DFT results

1. LiBaAs in P-6m2: r2SCAN+rVV10 cell volume per atom 26.8 Å^3/atom
2. Ac<sub>2</sub>CuFeO<sub>6</sub> in R-3: DFT (r2SCAN) magnetic moment per atom 0.30 μ_B/atom
3. IrSi3P3 in Cmc21: DFT (r2SCAN) cell volume per atom 16.8 Å^3/atom
4. Mn<sub>5</sub>P<sub>2</sub>Te<sub>2</sub> in P-3m1: hybrid DFT (HSE06) cell volume per atom 20.8 Å^3/atom
5. defect chalcopyrite CdIn<sub>2</sub>Te<sub>4</sub>: HSEsol theoretical smallest direct gap 1.65 eV, theoretical SOC-corrected band gap 1.33 eV, crystal density 5.84 g/cm^3, ΔE vs. competing phases -18 meV atom⁻¹; vs lab value: smallest direct gap = 1.25 eV, band gap = 1.15 eV (indirect), density = 5.9 g/cm³ (defect chalcopyrite)
6. LuMn<sub>2</sub>Si<sub>2</sub>C in P4/mmm: DFT (r2SCAN) largest atomic magnetic moment 2.08 μ_B, magnetization 0.00 T, absolute value of the spin polarization at E<sub>F</sub> 0.0 %, energetic preference for ferromagnetism over the lowest-lying alternative ordering -95 meV per magnetic atom
7. RbAs in P2<sub>1</sub>2<sub>1</sub>2<sub>1</sub>: r2SCAN+rVV10 crystal density 3.94 g/cm^3, ΔE vs. competing phases -22 meV atom⁻¹, cohesive energy 2.52 eV/atom
8. Sn3S2I2 in C2/m: HSEsol ΔH<sub>f</sub> -0.44 eV/atom